{"formula": "dimolybdenum carbide (Mo2C)", "sg": "Pbcn", "case": "gold diffusion by exchange with a vacancy, Mo-site substitution plus Mo vacancy, a < c < b cell convention, element-rich limits at the elemental phases or spontaneous vacancy onset, ignoring other compounds", "xc": "RPBE on r²SCAN geometries", "remark": "the same calculation in r2SCAN missed its lab check; diffusion in real samples may be far faster", "activation energy of diffusion with equilibrium vacancies (Mo-rich) [eV]": 4.79, "activation energy of diffusion with equilibrium vacancies (C-rich) [eV]": 4.52}
{"formula": "rhodium aluminide (RhAl)", "sg": "Pm-3m", "case": "lithium diffusion by exchange with a vacancy, Rh sublattice, paired with V_Rh, rich limits at the elemental references or the onset of spontaneous vacancy formation, other compounds not considered", "xc": "RPBE on r²SCAN geometries", "remark": "the same calculation in r2SCAN missed its lab check; an upper bound; diffusion in real samples may be far faster", "activation energy of diffusion with equilibrium vacancies (Rh-rich) [eV]": 4.70, "activation energy of diffusion with equilibrium vacancies (Al-rich) [eV]": 3.12}
{"formula": "NbSi2", "sg": "P6222", "case": "Mg migration by the vacancy mechanism, on Si's site, paired with a vacancy of Si, rich limits set by the pure elements or spontaneous vacancies, ignoring other compounds", "xc": "optB86b-vdW on r²SCAN geometries", "remark": "the same calculation in r2SCAN missed its lab check; diffusion in real samples may be far faster", "activation energy of diffusion with equilibrium vacancies (Nb-rich) [eV]": 2.37, "activation energy of diffusion with equilibrium vacancies (Si-rich) [eV]": 3.17}
{"formula": "pentatitanium trisilicide (Ti5Si3)", "sg": "P63/mcm", "case": "antimony diffusion by exchange with a vacancy, solute Sb substituted for Ti plus an Ti vacancy as the starting pair, whose minimum-energy configuration has Sb on the Si site, rich conditions bounded by the pure elements or by vacancies forming spontaneously, ignoring competing phases", "xc": "DFT (r2SCAN)", "remark": "this method missed its lab check; an upper bound; diffusion in real samples may be far faster", "activation energy of diffusion with equilibrium vacancies (Ti-rich) [eV]": 4.82, "activation energy of diffusion with equilibrium vacancies (Si-rich) [eV]": 3.51}